DFT results

monoclinic Sb6STe8 in #12, two-dimensional (2D) nanosheet, 1 layer
functional: LDA
electron band mass: 0.11 mₑ

rhombohedral CoAg intermetallic in #166, (11-20) surface, 5.4 Å film
functional: MACE-MPA-0 (machine-learned potential)
surface energy σ: 1.02 J m⁻²

(001)-oriented orthorhombic Cs3HF2 surface in #71, 6.4 Å film
functional: PBEsol+D3(BJ)
E_vac − E_VBM: 3.59 eV

trigonal GeSSe in #156
functional: PBE+D3(BJ)
G_VRH: 23.86 GPa
polycrystalline Young's modulus (Hill): 59.82 GPa
C11: 134.1 GPa
C12: 42.66 GPa
C13: 15.34 GPa
C33: 35.06 GPa

GaAlO3 in R3m, sheet, 1 layer
functional: SevenNet-0+D3(BJ) (machine-learned potential)
E_form: -2.33 eV/atom

(001)-oriented orthorhombic lanthanum gallate surface, 8.3 Å film
functional: MACE-MPA-0 (machine-learned potential)
surface energy σ: 1.02 J m⁻²

monoclinic GaAlSeS2 in #8
functional: PBEsol
volumetric mass density: 4.020 g/cm³
nearest-neighbor distance averaged over all atoms: 2.355 Å
cell length a: 15.51 Å
unit-cell edge length b: 3.678 Å
unit-cell parameter c: 7.108 Å
angle between the a and c axes of the conventional cell: 102.2 °

monoclinic B3N2P in #8
functional: PBEsol
cell length a: 10.18 Å
unit-cell edge length b: 2.761 Å
unit-cell parameter c: 6.764 Å

rhombohedral silicon in #166, Sb_Si, under -2.4% of biaxial strain in the (111) plane, 1 in 32
functional: PET-OMAD-S (machine-learned potential)
energy of substitution: 1.09 eV

monoclinic ordered Ge0.9Si0.1 in #8, neutral Si_Ge (site 5 of 9), 30-atom cell
functional: LDA
mean outward displacement of first-shell atoms from the defect site: -0.037 Å
max. displacement of host atoms: 0.039 Å

WC-type niobium mononitride in #187, neutral N_i, 36-atom cell
functional: PBEsol
electronic DOS in a window of about ±0.4 eV centered on the Fermi energy: 0.182 states/eV per atom

Cu2HgSiSe4 in C2
functional: PET-OMAD-S (machine-learned potential)
mean atomic volume: 22.1 Å^3/atom

tetragonal cadmium zinc sulfide CdZn2S3 in #119, As_S (next to 2 Cd and 2 Zn), 1 in 15
functional: r2SCAN
net magnetic moment of the simulation cell (spin only): 1 μB
maximum spin magnetic moment on a single atom: 0.253 μB

orthorhombic ordered InTe0.5Se0.5 in #31
functional: PBEsol+D3(BJ)
remark: doubtful: it includes the strain energy of another functional's geometry
mixing enthalpy with respect to Pnnm InSe and Pnnm InTe: 18.41 meV per atom

orthorhombic NiCu2 intermetallic in #71, (001) surface, 11.2 Å film
functional: r2SCAN
work function: 4.59 eV

(100)-oriented tetragonal ordered GaP0.5As0.5 surface in #115, 5.9 Å film
functional: HSE06@PBE
calculated energy band gap: 0.79 eV
measured: bulk GaP0.5As0.5 (alloy, F-43m): band gap 2.05 eV